When the Cd2SnSiAs4 (100) surface in I-4, No. 82 (6.0 Å slab) is calculated with PET-OMat-S (machine-learned potential), the specific surface energy is 0.46 J/m^2.